First-principles data

Q: What does r²SCAN+rVV10 give for Y dopant on the Hf site at the 180° (100) domain wall in orthorhombic Pca2_1 Hf<sub>0.5</sub>Zr<sub>0.5</sub>O<sub>2</sub> (with the tetragonal pattern kept and the polar layers in register, cations ordered in planes that alternate along c, charge -1, defect at (0, 0, 0) of the non-polar parent's cell, one defect per 51 Å² of wall, wall moving with oxygen staying in its cation tetrahedron) (remark: not checked against measurements; depends on the cell's width)?
A: The clean-wall barrier for an equal wall area is 0.281 eV.

Task: estimate the HSE06 on r²SCAN+rVV10 geometries result for Sc in place of Hf at the 180° domain wall on (010) in polar orthorhombic (Pca21) HfO2 (with the tetragonal pattern reversed and the polar layers in register, which is locally Pbca, charge -1, defect at (0, 0, 0) of the non-polar parent's cell, one defect per 53 Å² of wall, wall moving with oxygen crossing the cation plane) (remark: not checked against measurements).
Answer: clean-wall barrier for an equal wall area 0.930 eV

Task: estimate the HSE06 on r²SCAN+rVV10 geometries result for H replacing O at the 180° (21-30) DW in wurtzite-phase ZnO (an IDB* with a kink every 2½ cells, whose step moves those kinks, charge +1, one defect per 89 Å² of wall) (remark: not checked against measurements).
Answer: clean-wall barrier for an equal wall area 0.486 eV

Task: estimate the LDA on r²SCAN+rVV10 geometries result for wurtzite AlN with Y on an Al site and O on an N site, paired, at the 180° domain wall on (10-10) (the zigzag inversion boundary IDB*, charge +1, defect at (0.333, 0.667, 0) and (0.333, 0.667, -0.5) of the non-polar parent's cell, one defect per 93 Å² of wall, wall moving held flat) (remark: not checked against measurements).
Answer: clean-wall barrier for an equal wall area 2.976 eV

Q: What does LDA on r²SCAN+rVV10 geometries give for an Y_Hf + V_O complex at the (010)-plane 180° domain wall in Pca2₁ orthorhombic HfO<sub>2</sub> (with the tetragonal pattern reversed and the polar layers in register, which is locally Pbca, charge +1, defect at (0, 0, 0) and (0.25, -0.25, 0.25) of the non-polar parent's cell, 3-fold O site, one defect per 53 Å² of wall, wall moving with oxygen staying in its cation tetrahedron) (remark: not checked against measurements)?
A: The clean-wall barrier for an equal wall area is 1.975 eV.

Q: What does HSE06 on r²SCAN+rVV10 geometries give for a proton sitting on O at the 180° domain wall parallel to (100) in the polar orthorhombic Pca2₁ phase of Hf<sub>0.5</sub>Zr<sub>0.5</sub>O<sub>2</sub> (with the tetragonal pattern reversed and the polar layers in register, cations ordered in planes that alternate along c, charge +1, defect at (0.25, 0.25, 0.25) of the non-polar parent's cell, 4-fold O site, one defect per 51 Å² of wall, wall moving with oxygen crossing the cation plane) (remark: not checked against measurements)?
A: The clean-wall barrier for an equal wall area is 0.106 eV.

Q: What does LDA on r²SCAN+rVV10 geometries give for La substituting for Ba at the 180° domain wall on (100) in tetragonal BaTiO<sub>3</sub> (with a and b clamped to SrTiO3, charge +1, defect at (0, 0, 0) of the non-polar parent's cell, one defect per 65 Å² of wall, wall moving held flat) (remark: not checked against measurements; may not be converged with the cell's length)?
A: The clean-wall barrier for an equal wall area is 0.350 eV.

Q: What does LDA on r²SCAN+rVV10 geometries give for Si dopant on the Hf site at the 180° (010) domain wall in orthorhombic Pca2_1 Hf<sub>0.5</sub>Zr<sub>0.5</sub>O<sub>2</sub> (with the tetragonal pattern kept and the polar layers in register, cations ordered in planes that alternate along c, charge 0, defect at (0, 0, 0) of the non-polar parent's cell, one defect per 53 Å² of wall, wall moving with oxygen staying in its cation tetrahedron) (remark: not checked against measurements)?
A: The clean-wall barrier for an equal wall area is 0.080 eV.

Q: What does r²SCAN+rVV10 give for N dopant on the O site at the 180° (010) domain wall in orthorhombic Pca2_1 Hf<sub>0.5</sub>Zr<sub>0.5</sub>O<sub>2</sub> (with the tetragonal pattern reversed and the polar layers in register, which is locally Pbca, cations ordered in planes that alternate along c, charge -1, defect at (0.25, 0.75, 0.25) of the non-polar parent's cell, 3-fold O site, one defect per 53 Å² of wall, wall moving with oxygen crossing the cation plane) (remark: not checked against measurements)?
A: The clean-wall barrier for an equal wall area is 0.743 eV.

Q: What does LDA on r²SCAN+rVV10 geometries give for Nb in place of Ti at the 180° domain wall on (100) in tetragonal BaTiO3 (with a and b clamped to SrTiO3, charge +1, defect at (0.5, 0.5, 0.5) of the non-polar parent's cell, one defect per 65 Å² of wall, wall moving held flat) (remark: not checked against measurements; may not be converged with the cell's length)?
A: The clean-wall barrier for an equal wall area is 0.350 eV.

Task: estimate the LDA on r²SCAN+rVV10 geometries result for an O vacancy at the 180° domain wall on (010) in polar orthorhombic (Pca2₁) HfO<sub>2</sub> (with the tetragonal pattern kept and the polar layers in register, charge +1, defect at (0.25, 0.75, 0.25) of the non-polar parent's cell, 3-fold O site, one defect per 53 Å² of wall, wall moving with oxygen staying in its cation tetrahedron) (remark: not checked against measurements).
Answer: clean-wall barrier for an equal wall area 0.191 eV

Task: estimate the HSE06 on r²SCAN+rVV10 geometries result for Si replacing Al at the 180° (10-10) DW in wurtzite-phase AlN (the zigzag inversion boundary IDB*, at +2% biaxial strain across the polar axis, charge +1, one defect per 93 Å² of wall, wall moving held flat) (remark: not checked against measurements).
Answer: clean-wall barrier for an equal wall area 2.491 eV

Q: What does PBEsol on r²SCAN+rVV10 geometries give for scandium replacing aluminum paired with a vacancy of nitrogen at the 180-degree domain wall on (21-30) in wurtzite AlN (an IDB* with a kink every 2½ cells, whose step moves those kinks, charge +1, defect at (0.333, 0.667, 0) and (0.667, 0.333, 0) of the non-polar parent's cell, one defect per 82 Å² of wall) (remark: not checked against measurements)?
A: The clean-wall barrier for an equal wall area is 0.940 eV.

Q: What does r²SCAN+rVV10 give for W in place of Nb at the 180° domain wall on (11-20) in R3c LiNbO3 (the Y wall, charge +1, defect at (0, 0, 0) of the non-polar parent's rhombohedral cell, one defect per 82 Å² of wall) (remark: not checked against measurements)?
A: The clean-wall barrier for an equal wall area is 0.212 eV.

Q: What does r²SCAN+rVV10 give for Yb dopant on the Hf site at the 180° (010) domain wall in orthorhombic Pca2_1 Hf<sub>0.5</sub>Zr<sub>0.5</sub>O<sub>2</sub> (with the tetragonal pattern reversed and the polar layers in register, which is locally Pbca, cations ordered in planes that alternate along c, charge -1, defect at (0, 0, 0) of the non-polar parent's cell, one defect per 53 Å² of wall, wall moving with oxygen crossing the cation plane) (remark: not checked against measurements)?
A: The clean-wall barrier for an equal wall area is 0.743 eV.

Task: estimate the r²SCAN on r²SCAN+rVV10 geometries result for Hf replacing Ga at the 180° (10-10) DW in wurtzite-phase GaN (the zigzag inversion boundary IDB*, charge +1, one defect per 99 Å² of wall, wall moving held flat) (remark: not checked against measurements).
Answer: clean-wall barrier for an equal wall area 3.418 eV